Computed values

With optPBE-vdW, we obtain for a Br-for-Te substitution (site 3 of 3) in trigonal Bi₄GeSTe₆ [P3̄m1, no. 164] (substitution level 1/18) (remark: doubtful: it includes the strain energy of another functional's geometry) a substitution energy of -0.46 eV.
Calculations on tetragonal Hg₅Mn₂ [P4/mbm, no. 127] with r²SCAN+rVV10 yield a calculated band gap of 0.00 eV.
Calculations on trigonal GeHf₃Si₂Ti₃ [P31m, no. 157] with r2SCAN yield a density of states within about 0.4 eV of the Fermi level of 0.584 states/eV per atom.
Calculations on a (010) slab of monoclinic AsB₃PSb [Cm, no. 8] (3.4 Å thick layer) with PBEsol+D3(BJ) yield an electron affinity of 4.03 eV.
With PBEsol, we obtain for a (110) slab of tetragonal O₂RbSc [I4̄2d, no. 122] (8.4 Å thick layer) an electron affinity of 1.53 eV.
With mBEEF, we obtain for the (100) surface of Sc3SiSe [P21/m] (14.9 Å film) a work function of 3.11 eV.
Calculations on a Pt-for-Pd substitution (11-fold site) in orthorhombic Ge₂Pd₇Sn [Fmmm, no. 69] (substitution level 1/21) with PBEsol yield a density of states within about 0.4 eV of the Fermi level of 0.325 states/eV per atom.
Calculations on monoclinic HfSTe₃W [Cm, no. 8] with rVV10 yield a volume of 26.6 Å³/atom.
With PBEsol, we obtain for a (110) slab of tetragonal Ni₄Pt₅ [I4/mmm, no. 139] (22.7 Å thick layer) a work function of 5.52 eV.
Calculations on the (100) surface of RbLiWO4 [I-4] (5.8 Å film) with HSE06 yield a mean distance to the nearest neighbour of 1.905 Å, a distance between the film's outermost nuclei of 4.104 Å and a shortest distance between two atoms of 1.743 Å.
With r2SCAN, we obtain for a (100) slab of orthorhombic Al₄As₃InSb₂ [Imm2, no. 44] (8.4 Å thick layer) an electron affinity of 4.05 eV.
With PBEsol, we obtain for Ag substituting for V (site 3 of 3) in V5S8 [C2/m] (1 in 10) (remark: doubtful: the cells may be in different spin or electronic states, so their differences needn't come from the stated change) a density of states within about 0.4 eV of the Fermi level of 0.662 states/eV per atom.
With r²SCAN+SOC, we obtain for a (110) slab of tetragonal GeLaRh [I4₁md, no. 109] (4.6 Å thick layer) a density of states within about 0.2 eV of the Fermi level of 0.865 states/eV per atom.
With HSEsol, we obtain for trigonal aluminum [P31m, no. 157] (remark: doubtful) a density of states within about 0.4 eV of the Fermi level of 0.405 states/eV per atom.
Calculations on a neutral V vacancy in VMo2CrN4 [P3m1] (32-atom cell) with r2SCAN yield a density of states within about 0.4 eV of the Fermi level of 0.372 states/eV per atom, a spin polarisation near the Fermi level of 15.85 %, a net spin moment of the cell of 13.59 μB and a largest spin moment on one atom of 2.381 μB.
Calculations on antiperovskite OSnSr₃ with AM05 yield a volume of 26.8 Å³/atom.